Calculated properties

Compound & Symmetry & System & Method & Remark & Result \\
\hline
magnesium-doped HfO2, monoclinic P21/c polymorph, 6.25% cation-site substitution, 3.12% of O sites vacant as compensation & - & on a (001) polar-phase template at -2% epitaxial strain, in its own energetically favored orientation, one Hf30Mg2O62 quasirandom configuration & r2SCAN+rVV10 & - & volume/cation 33.22 Å³; in-plane film stress, averaged over the two in-plane directions (tensile > 0) -9.4 GPa \\
product complex of the gas-phase ligand exchange ZnCl2 + Al(N(CH3)2)3 → Zn(N(CH3)2)Cl + Al(N(CH3)2)2Cl & - & calculated as a singlet & ωB97M-V//ωB97X-D3(BJ) & not checked against measurements & ΔH_298 with respect to the isolated reactants -193.3 kJ mol⁻¹ \\
the reaction SiHCl3* → SiCl3* + H* on Si-terminated Mo3Si(110) precovered with 8.9 C per nm² & - & 1.35 nm² cell & r2SCAN+rVV10//rev-vdW-DF2 & the same calculation in rev-vdW-DF2 missed its lab check on clean surfaces' barriers; the surface itself rearranges; an adsorbed state may be short-lived; may include a further rebuilding of the surface & E_a of the reverse step, with the products adsorbed apart as the reference 1.77 eV \\
initially bare TiN(100), then modified (N replaced by O: 1.4 per nm²) & - & recoil ejection of Ti from the surface, kick along the outward normal to the Ti atom, which has 4 Ti-N and 1 Ti-O bonds to the surface and lies 0.20 Å below the highest atom, 0.71 nm² cell at 0 K & r2SCAN molecular dynamics & not checked against measurements; the free atom's calculated spin isn't the real one's & estimated asymptotic outward kinetic energy of Ti for an initial recoil energy of 8.854 eV 0.31 eV; estimated asymptotic outward kinetic energy of Ti for an initial recoil energy of 12.6 eV 3.96 eV \\
theta-Al2O3 & C2/m & Hf on Al's site next to a vacancy of Al, charge 0, spin 1, on the Al site with 4 O at a mean 1.77 Å and the Al site with 4 O at a mean 1.77 Å, about Cs symmetry, nucleus: Al with 4 O at 1.74 to 1.79 Å, 1.79 Å from the atom with the most spin, mean of 2 alike & DD-PBE0 on HSE06 geometries & the ground state is unsure; the isotropic part lacks core polarization & isotropic component of the aluminum-27 hyperfine interaction -14.2 MHz; ²⁷Al anisotropic hyperfine constant b (A∥ = a + 2b) 0.56 MHz \\
monoclinic gallium oxide & - & Ti substitutional on Ga complexed with a H interstitial (Ti_Ga–H_i), charge +1, spin 1/2, on the Ga site with 6 O at a mean 2.00 Å, about C1 symmetry, nucleus: Ga with 6 O at 1.93 to 2.09 Å, 3.04 Å from the atom with the most spin & DD-PBE0 on HSE06 geometries & - & C_Q(⁶⁹Ga) 9.10 MHz; spin-up minus spin-down electron count in the atom's Voronoi cell 0.007 electrons \\
amorphous In-Ga-Zn-O (In:Ga:Zn = 4:1:1) & - & O atom (of a hydroxyl; neighbours Ga at 2.12 Å (which has 5 O), In at 2.19 Å (6 O), In at 2.29 Å (6 O); H at 0.986 Å; 0.99 Å from the defect) at interstitial H (charge +1; as a hydroxyl; nearest metals Ga at 2.7 Å, Ga at 2.7 Å, In at 2.8 Å, In at 2.8 Å and In at 3.0 Å), smeared by 1 eV, energy axis anchored to the peak position measured for ZnO & r2SCAN with a full core hole & such values missed their lab check; a learned potential made the glass & leading-edge position of the O K-edge XAS at σ_abs = 0.25 Mb 533.35 eV; O K-edge XAS centroid (528–548 eV) 539.62 eV; O K-edge XANES peak energy (peak 1 of 2) 534.9 eV; absorption peak position E_peak at the O K edge (peak 2 of 2) 539.3 eV \\
scandium trialuminide (Al3Sc) & Pm-3m, cubic & Sb dissolved, chemical potentials bounded by the elemental phases or spontaneous vacancy formation, competing compounds not considered & PBEsol on r2SCAN geometries & the same calculation in r2SCAN missed its lab check & equilibrium activation energy for diffusion by the Al vacancy mechanism, relative to its most stable site (Al-rich limit) 2.25 eV; equilibrium activation energy for diffusion by the Al vacancy mechanism, relative to its most stable site (Sc-rich limit) 1.62 eV \\
clean MgO(100) after replacing O with 2 F at 5.7 nm⁻² & - & recoil ejection of Mg from the surface, surface-normal outward recoil, Mg with 1 Mg-O / 4 Mg-F bonds to the surface, 0.16 Å below the topmost atom, lateral cell 1.41 nm², 0 K & r2SCAN molecular dynamics & not checked against measurements & estimated asymptotic outward kinetic energy of Mg for an initial recoil energy of 13.44 eV 0.48 eV; estimated asymptotic outward kinetic energy of Mg for an initial recoil energy of 17.06 eV 4.37 eV \\
clean (110) facet of NiAl & - & ordered monolayer of the carboxylic acid C5H10O2 (R-COOH → RCOO* + ½ H2, R = butyl), 1-molecule cell, 4.33 molecules/nm² & rev-vdW-DF2 & this kind of calculation missed its lab check & ML thickness (top atom of uncoated substrate to top atom of film, leaving out H) 6.7 angstrom \\
insertion channel of the gas-phase GeH2 + Sn(CH3)4 reaction leading to Sn(GeH2CH3)(CH3)3 & - & - & transition-state theory with Eckart tunneling on PW6B95-D3(BJ)//ωB97X-D3(BJ) & the same calculation in ωB97M-V missed its lab check on rates; may be far slower at low pressure & log10 of the high-pressure-limit rate constant (cm³ molecule⁻¹ s⁻¹) at 100 °C -14.5; log10 of the high-pressure-limit rate constant (cm³ molecule⁻¹ s⁻¹) at 200 °C -14.3; log10 of the high-pressure-limit rate constant (cm³ molecule⁻¹ s⁻¹) at 300 °C -14.2; log10 of the high-pressure-limit rate constant (cm³ molecule⁻¹ s⁻¹) at 400 °C -14.0 \\
C-type (bixbyite) In2O3(111) without adsorbates & - & C atom (in CHO2; bonded to H and 2 O) of reacted HCOOH (split into CHO2 (on In) and H (on O)), areal coverage of 0.56 per square nanometer & HSE06 ΔSCF on r2SCAN+rVV10 geometries & not checked against measurements; other products may be lower; less sure, as electrons probably drifted into a level that the hole pulls down & C 1s core-electron binding energy shift (ΔCEBE) from C attached to H and 2 O in gaseous HCOOH -1.73 eV \\
polar orthorhombic (Pca21) Hf0.5Zr0.5O2 with Sr on 3.12% of the cation sites and compensating vacancies on 1.56% of the O sites & - & (001) film, -3% biaxial strain, Zr16Hf15SrO63 SQS cell, homogeneous polarization switching via the tetragonal phase & HSE06 on r2SCAN+rVV10 geometries & not checked against measurements & transition-state energy for polarization switching, relative to the initial polar state 52.2 meV per formula unit \\
MoF5 adsorbate on a tetragonal MoSi2(112) slab with Si termination and a pre-existing F adlayer of 14.5 atoms nm⁻² & - & cell cross-section 1.24 nm^2 & rev-vdW-DF2 & the surface itself rearranges; the layer rearranges into a lower form than its reference; an adsorbed state may be short-lived; it may split as it lands; the layer has a lower arrangement that the search missed; may include a further rebuilding of the surface & Bader net charge Q_ads -0.35 e; ΔWF on adsorption -0.25 eV; highest harmonic wavenumber of the adsorbate 708 cm^-1 \\
B_Si in the vicinity of the Si3N4/Si(001) interface & - & 9.3 Å deep in Si, measured from interface 1 & HISS & one site in one model; shallow levels aren't counted & charge state stable for all Fermi levels in the Si band gap -1 e \\
a-In-Ga-O (cation ratio In:Ga = 2:1) & - & hydroxyl's O at interstitial H (charge +1) & HSE06 ΔSCF on r2SCAN geometries & a learned potential made the glass; some sites include a lasting rearrangement of the glass & 1σ of the O 1s CLS (N = 33 sites) 0.33 eV \\
β-phase Si3N4 (10-10) surface functionalized with NH2 at 4.5 groups/nm² and NH at 4.5 groups/nm² & - & etch step (*N)2SiF2 + H2O(g) → (*N)SiF2(OH) + *NH (H2O breaking the Si-N back bond; once the site has reacted with 1 HF), supercell cross-section 1.32 nm² & rev-vdW-DF2//r2SCAN+rVV10 & not checked against measurements; other bonds change too & net energy change from non-interacting reactants to product at the preferred site among those tested -0.68 eV \\
monoclinic HfO2(-111) hydroxylated to 2.3 bridged and 2.3 terminal OH groups/nm² & - & surface O atom (bonded to Hf, and to Hf of the adsorbate; accepting an H bond from O; 0.1 Å above the adsorbate-free surface's top heavy atom) beside the adsorbed product of the step O-Hf(OtBu)3* + H2O → O-Hf(OH)(OtBu)2* + tBuOH (earlier: Hf(OtBu)4 binds at O-H and loses OtBu as tBuOH), areal coverage of 0.76 per square nanometer & PBEsol ΔSCF on r2SCAN+rVV10 geometries & its lab check passed, but had no case like this; the product may have lower forms & O 1s core-level binding energy (CLBE, from the surface's pre-adsorption vacuum level, aligned to one measured peak) 535.14 eV; E_B(O 1s) − E_B(substrate O 1s) -0.21 eV \\
diffusion of Cl through the fcc Au lattice & - & - & DFT (PBEsol) & the same calculation in r2SCAN missed its lab check & migration energy of the substitutional chlorine–gold vacancy complex 0.88 eV \\
4H-silicon carbide & - & vanadium substitutional on Si complexed with a F interstitial, lowest-energy configuration for each charge state & HSE06 hybrid DFT & not checked against measurements & minimum principal component of the elastic dipole tensor, charge state -1, Fermi level at the valence band maximum (positive for expansion) 15.0 eV; second-largest principal value of the elastic dipole tensor P_ij at q = -1 with the Fermi level at the valence band edge (positive sign for expansion) 18.2 eV; highest elastic dipole principal value for the defect with charge -1, Fermi level at the top of the valence band (expansion positive) 20.0 eV \\
solid Lu(C2H12B2N)3(thf) (C2H12B2N has SMILES [BH3-][N+]([BH3-])(C)C) & - & 4 formula units per primitive cell of the P21/c molecular crystal & r2SCAN-D4//rev-vdW-DF2 & the same calculation in rev-vdW-DF2 missed its lab check on differences between like compounds; melting and decomposition are ignored; this method overstates metal-organics' vapor pressures, on average over tenfold & log₁₀[p_vap(25 °C)/Pa] -4.7; log₁₀[p_vap(200 °C)/Pa] 3.6; log₁₀[p_vap(250 °C)/Pa] 4.9; log₁₀[p_vap(300 °C)/Pa] 6.0; sublimation temperature T_sub at a vapour pressure of 1 mmHg 429 K \\
vitreous MgAl2O4 & - & reaction Mg-O + HF → Mg-F + H-O of one molecule with one Mg-O bond, lowest identified by screening such bonds & r2SCAN+rVV10 & this method missed its lab check on reaction energies; a learned potential made the glass; the search is unsure in glasses with a metal; the attacked bond doesn't fully break; includes a lasting rearrangement of the glass & net reaction energy E_rxn (reference: molecule in vacuum and empty glass matrix, negative values favorable) -1.93 eV \\
amorphous In-Ga-Zn-O (In:Ga:Zn = 3:2:1) & - & O atom (bonded to 1 In and 3 Ga; to 3 Ga without the defect; 2.56 Å from the defect) at interstitial H (charge -1; as a hydroxyl; nearest metals Ga at 2.5 Å, Ga at 2.6 Å, Ga at 2.6 Å, In at 2.8 Å and In at 2.8 Å) & LAK on r2SCAN geometries & such values missed their lab check; a learned potential made the glass; it may ionize in a larger cell; metals trap two of the electrons, and in HSE06 such forms are almost never as stable as charge +1; includes a lasting rearrangement of the glass & ¹⁷O quadrupole coupling C_Q (eQV_zz/h) -3.23 MHz \\
reactant complex of the gas-phase reaction Ru(C2H5)Cp(CO)2 + Si(NH2)(OSiH3)3 → Ru(NH2)Cp(CO)2 + Si(OSiH3)3(CH2CH3) & - & singlet; second reactant: a molecular model of an amino group on oxide; surface modeled: silicon oxynitride & PBE0-D3(BJ)//ωB97X-D3(BJ) & not checked against measurements & ΔH_298 with respect to the isolated reactants -25.2 kJ mol⁻¹ \\